First-principles data

- amorphous In-Ga-Zn oxide (In:Ga:Zn = 1:3:2), Zn atom (bonded to 4 O; 3.57 Å from the defect) at interstitial H (charge -1; as H on metal; nearest metals Zn at 1.8 Å, In at 2.0 Å, Zn at 2.0 Å, Ga at 3.1 Å and Zn at 3.6 Å): r2SCAN (remark: not checked against measurements; a learned potential made the glass; usually not the lowest form at this charge; includes a lasting rearrangement of the glass; without the cell's charged background, about 0.2 eV higher per unit of positive charge; with the core hole its sign may differ) ΔEB(Zn 1s, initial state) with respect to the pristine-film Zn average -0.37 eV, initial-state contribution to the Zn 1s binding energy shift, referenced to the same atom with no defect present 0.03 eV
- a-SiO2 surface at a coverage of 4.1 F nm⁻², etch step (*O)2SiF2 + CF3(g) → (*O)SiF2• + *OCF3 (CF3• breaking the Si-O back bond, from the O side), initial bond lengths of one Si at the site: Si–F 1.56, 1.58 Å and Si–O 1.60, 1.61 Å, 1.61 Å bond cleaved, 1.45 nm² cell: HSE06-D3(BJ)//r2SCAN+rVV10 with a ωB97M-V cluster correction (remark: not checked against measurements; one patch of a glass that a learned potential made; one site of one small amorphous model; the surface is metastable, as it has a lower form) ΔE_ads prior to reaction (< 0 when bound) -0.21 eV, ΔE (separated reactants → product) 1.87 eV
- O vacancy with 2 N in place of 2 O beside it near the interface of orthorhombic Hf0.5Zr0.5O2(100) on amorphous SiO2, at a depth of 0.3 Å in orthorhombic Hf0.5Zr0.5O2, measured from interface 1: HSE06 (remark: one site in one model; the defect moves or rebonds away from this site; includes a wider rearrangement of the stack; not checked against measurements) passivation reaction energy (negative if exothermic) exchanging atoms with N2 molecules and O2 molecules (Fermi level at mid-gap of orthorhombic Hf0.5Zr0.5O2) 5.98 eV
- bare cubic TaN(100), distorted, surface Ta atom (bonded to 5 N, and to Cl of the adsorbate; 0.7 Å below the adsorbate-free surface's top heavy atom; one of 2 alike) beside intact adsorbed WCl5, coverage 0.65 per nm²: r2SCAN on r2SCAN+rVV10 geometries (remark: the thin slab distorts; the surface is metastable, as it has a lower form) ground-state q_Bader(Ta) 1.96 e, final-state partial charge on Ta from Bader analysis, including the charge of the core hole 1.46 e